formula & system & theory & remark & energy difference between substitutional O and the most stable state of O there [eV] & energy of the O interstitial relative to the lowest-energy O configuration there [eV] \\
\hline
O diffusion along the coincidence interface of Mo(110) with Si-terminated 3C-SiC(111) & commensurate 6:5 interface supercell, rotated 19.5°, SiC strained 2.3%/0.2% & PBEsol & the same calculation in r2SCAN missed its lab check; an idealized interface & 0.36 & 0.00 \\
O diffusion along the Σ7 (321)[-111] symmetric tilt grain boundary in bcc Mo & - & PBEsol & the same calculation in r2SCAN missed its lab check & 1.27 & 0.00 \\
GB diffusion of O in fcc Cu, Σ9 (221)[1-10] symmetric tilt boundary & - & r²SCAN & this method missed its lab check & 0.27 & 0.00 \\